| Compound | Symmetry | Theory | Cell volume per atom [Å^3/atom] |
|---|---|---|---|
| SbAs3Se6 | P21/m | HSE06+D3 | 24 |